Al1 Cu1 S1 Se1 (Cc), (010)-oriented surface, outermost layer AlSeS, subsurface Cu by r²SCAN → outward displacement of the outermost Se atoms relative to the slab centre 0.05 Å, outward displacement of the outermost S atoms relative to the slab centre 0.28 Å, outward displacement of the outermost Al atoms relative to the slab centre -0.60 Å